Calculated properties

According to PBE, Pt substituting for Ni in Co2NiSi6 (C2/m) (1 in 4) has a density of states within about 0.4 eV of the Fermi energy of 0.252 states/eV per atom.